Calculated properties

With PBE+D3(BJ), we obtain for a sheet of GaScO3 in P3m1 (1 layer) (remark: doubtful) an ionisation energy of 5.89 eV.
With WC, we obtain for the point defect V_Au^{0} (site 3 of 3) in Au5CuSn6 intermetallic in R-3, rhombohedral (cell size N_atoms = 24) an electronic density of states near the Fermi level (within about 0.4 eV) of 0.368 states/eV per atom.
With rSCAN, we obtain for the point defect N_C (site 5 of 6) in ZrNb3Si2C6 in P3m1, trigonal (4.17% N substitution) an electronic density of states near the Fermi level (within about 0.4 eV) of 0.263 states/eV per atom.
Calculations on an isolated sheet of Janus PtSSe in P3m1, trigonal (2 ML) with GGA-PBEsol (remark: doubtful) yield a conduction band minimum below the vacuum level of 4.35 eV.